Calculated properties

Compound & Space group & Case & Theory & Remark & Surface energy σ [J m⁻²] & measured \\
\hline
NbReSi (niobium rhenium silicide) & P-62m & (10-10) surface plane, film thickness 5.9 Å & RPBE & doubtful: it includes the strain energy of another functional's geometry & 2.64 & - \\
ordered Hf0.5Ti0.5O2 & C2/m & (100) surface plane, film thickness 10.0 Å & WC & doubtful: it includes the strain energy of another functional's geometry & 1.33 & - \\
TiCoSi (titanium cobalt silicide) & P-62m & (10-10) surface plane, film thickness 5.2 Å & MACE-MPA-0 (machine-learned potential) & - & 2.65 & - \\
LiAgTe (lithium silver telluride) & F-43m & (110) surface plane, film thickness 6.9 Å & PBE+D3(BJ) & doubtful: it includes the strain energy of another functional's geometry & 0.51 & - \\
PbSb2O6-type CaSb2O6 & P-31m & (11-20) surface plane, film thickness 5.3 Å & r2SCAN & - & 1.28 & - \\
WMoC & Pna21 & (010) surface, 6.1 Å film & MACE-MPA-0 (machine-learned potential) & - & 3.18 & - \\
Y2AlSnSi2 & C2/m & (010) surface, 8.3 Å film & PBEsol & - & 1.05 & - \\
TiSnS4 (titanium tin sulfide) & Imma & (110) surface plane, film thickness 7.5 Å & PBEsol & - & 0.36 & - \\
CoPdNi & P3m1 & (11-20) surface, 6.6 Å film & PBE & - & 1.74 & - \\
SrNi2Ge2 & I4/mmm & (100) surface, 6.3 Å film & PET-OMat-S (machine-learned potential) & - & 0.93 & - \\
Ti-Ag compound Ti2Ag & I4/mmm & (001) surface plane, film thickness 18.1 Å & PBE & - & 2.75 & - \\
Tl & P6_3/mmc & (11-20) surface plane, film thickness 10.3 Å & r2SCAN & doubtful: it includes the strain energy of another functional's geometry & 0.39 & Tl (phase not stated): mean surface energy = 0.562 J/m² (525 to 559 K) \\